Calculated properties

formula  space group  system  method  result
LiTi3O6  R3  neutral vacancy on the titanium sublattice (site 3 of 3), periodic cell with 40 atoms  r2SCAN  average outward movement of the atoms coordinating the defect site 0.170 angstrom; largest displacement of a host atom 0.396 angstrom
YWN3(010)  C2/m  3.6 Å thick film  MS-PBEl  ionization potential (IP) 5.00 eV